DFT results

Crystal & System & Method & Remark & Shortest edge length of the pseudo-cubic unit cell [angstrom] & Second-longest pseudocubic lattice parameter [angstrom] & Largest pseudocubic lattice parameter [angstrom] \\
\hline
non-polar orthorhombic HfO2 (space group Pbcn) co-doped with 6.25 cat.% Y and 3.12 cat.% Mo & fully relaxed Hf29Y2MoO64 supercell, one special quasi-random structure & DFT-LDA & not checked against measurements & 4.907 & 5.150 & 5.640 \\
ZrO2:Sn (Pca2₁, Sn on 6.25% of cation sites) & coherent with the (111) plane of the polar phase at -2% biaxial strain, in its own most stable orientation, one SQS supercell (Zr30Sn2O64) & DFT (PBEsol) & not checked against measurements & 5.018 & 5.032 & 5.216 \\
monoclinic (P21/c) ZrO2 with Se on 3.12% of the anion sites & stress-free, Zr32O62Se2 cell & r2SCAN meta-GGA & not checked against measurements & 5.181 & 5.286 & 5.302 \\
antipolar orthorhombic (Pbca) ZrO2 with S on 1.56% of the anion sites & Zr32O63S periodic cell, no epitaxial constraint, relaxed lattice & r²SCAN+rVV10 & not checked against measurements & 5.051 & 5.093 & 5.279 \\
antipolar orthorhombic (Pbca) ZrO2 with Sr on 3.12% of the cation sites and W on 3.12% of the cation sites & stress-free, one quasi-random Zr30SrWO64 cell & r²SCAN+rVV10 & not checked against measurements & 5.044 & 5.096 & 5.265 \\
tetragonal polymorph of Hf0.75Zr0.25O2 (P42/nmc) with germanium replacing 6.25% of the host cations & fully relaxed Hf23Zr7Ge2O64 supercell, one special quasi-random structure & DFT (PBEsol) & not checked against measurements & 5.044 & 5.049 & 5.187 \\
non-polar orthorhombic (Pbcn) Hf0.5Zr0.5O2 with Sn on 6.25% of the cation sites & clamped to the polar phase's (001) plane at 0% biaxial strain, in its own lowest orientation, one quasi-random Hf15Zr15Sn2O64 cell & r2SCAN meta-GGA & not checked against measurements & 5.047 & 5.275 & 5.631 \\
antipolar orthorhombic (Pbca) Hf0.25Zr0.75O2 with Ge on 3.12% of the cation sites & stress-free, one quasi-random Zr24Hf7GeO64 cell & r2SCAN meta-GGA & not checked against measurements & 5.031 & 5.082 & 5.246 \\
antipolar orthorhombic (Pbca) HfO2 with S on 1.56% of the anion sites & Hf32O63S periodic cell, no epitaxial constraint, relaxed lattice & DFT-LDA & not checked against measurements & 4.966 & 5.009 & 5.195 \\
monoclinic ZrO2, space group P21/c, with Sc on 12.5% and Mo on 6.25% of cation sites & fully relaxed Zr26Sc4Mo2O64 supercell, one special quasi-random structure & r2SCAN meta-GGA & not checked against measurements & 5.129 & 5.204 & 5.309 \\
silicon and titanium co-doped tetragonal-phase ZrO2 (P42/nmc), at 3.12% and 3.12% of cation sites, respectively & fully relaxed Zr30SiTiO64 supercell, one special quasi-random structure & r2SCAN meta-GGA & not checked against measurements & 5.078 & 5.082 & 5.235 \\
tetragonal (P42/nmc) HfO2 with Al on 3.12% of the cation sites and P on 3.12% of the cation sites & stress-free, one quasi-random Hf30AlPO64 cell & HSE06 hybrid DFT & not checked against measurements; the tetragonal cell is distorted, and is tetragonal only on average & 5.053 & 5.054 & 5.190 \\